* gallium vacancy near the interface of SiO2 with the two polar faces of Al0.25Ga0.75N, site 3.2 Å inside Al0.25Ga0.75N from interface 1, where the metal face (0001) of Al0.25Ga0.75N meets SiO2, with 4 N nearest neighbours: HSE (remark: one site in one model; this method missed its lab check) transition level above valence band of Al0.25Ga0.75N (0/-1) 1.57 eV, transition level below conduction band of Al0.25Ga0.75N (0/-1) 2.15 eV, transition level above valence band of amorphous SiO2 (0/-1) 2.50 eV, transition level below conduction band of amorphous SiO2 (0/-1) 4.97 eV, transition level above valence band of Al0.25Ga0.75N (-1/-2) 2.03 eV, transition level below conduction band of Al0.25Ga0.75N (-1/-2) 1.69 eV
* O atom replacing the N of an N dangling bond backed by two Si, near the Si3N4 interface on polar Al0.25Ga0.75N faces, 1.8 Å into amorphous Si3N4 from interface 2 (N face, (000-1), of Al0.25Ga0.75N): r²SCAN (remark: one site in one model; one charge is only metastable; the defect moves or rebonds away from this site; the same calculation in HSE06 missed its lab check) transition level above valence band of Al0.25Ga0.75N (0/-2) 3.08 eV
* N dangling bond (backed by two Ga and one Al) with Se in place of the N near the interface of Al2O3 on Al0.25Ga0.75N(0001), depth 1.3 Å in the Al0.25Ga0.75N, N-polar (000-1) face against Al2O3, interface 2: HSE (remark: one site in one model; one charge is only metastable; this method missed its lab check) transition level above valence band of Al0.25Ga0.75N (+1/0) -0.06 eV